First-principles data

PBEsol predicts that MgZnSiO4 (Cm) has a ΔH_f of -2.24 eV per atom.
PBEsol predicts that Hg₆PbZnS₈ (Pm) has a calculated density of 7.049 g/cm3, an average nearest-neighbor distance of 2.493 Å, a cell parameter a of 6.798 Å, a b lattice parameter of 8.318 Å, a c-axis lattice parameter of 7.218 Å and a lattice parameter β (conventional cell) of 90.49 deg.
r²SCAN predicts that AlGaInN₃ (P4̄m2) (ordered Pmm2 structure with 40% unlike-atom pairs) has a calculated density of 5.687 g/cm3 and an average nearest-neighbor distance of 1.970 Å.
r²SCAN predicts that CrBa₃N₃ (Cmcm) has a ΔH_f of -0.82 eV per atom.
DSH predicts that magnesium aluminum oxide spinel (Fd3̄m) (-1.5% uniaxial strain parallel to [111]) has a reflectivity R(λ = 589 nm) of 5.072 %, a refractive index at 589 nm of 1.581, an imaginary part of the refractive index at 589 nm of 0.000, a refractive index at 193 nm of 1.669 and an imaginary part of the refractive index at 193 nm of 0.000. Experimentally, unstrained MgAl2O4 (spinel, Fd-3m) has a refractive index of 1.719 (at 589 nm, artificial).
PBEsol+SOC predicts that Fe₂YBaO₅ (P4/mmm) has a largest on-site spin moment of 3.005 μ_B and a maximum absolute local orbital moment of 0.037 μ_B.
PBEsol gives GaAsO₄ (gallium orthoarsenate) (C222₁) a bulk modulus of 16 GPa.
PBEsol predicts that Sc₄SeTe₂ (R3̄m) (-1% equibiaxial strain in (112̄0)) has a cell parameter a of 3.802 Å, a c-axis lattice parameter of 38.62 Å, a calculated density of 5.250 g/cm3, an average nearest-neighbor distance of 2.784 Å, a min. Se–1NN distance of 2.658 Å and a longest Se bond length in the first coordination shell of 2.677 Å.